First-principles data

Compound & Symmetry & Theory & Calculated band gap [eV] \\
\hline
CsNa$_2$H$_2$F & Immm & HSE06 hybrid DFT & 3.76 \\